DFT results

Compound & Symmetry & Theory & Theoretical min. direct gap [eV] \\
\hline
AgHg2AlTe4 & I-42m & GW (G₀W₀@r²SCAN) & 0.916 \\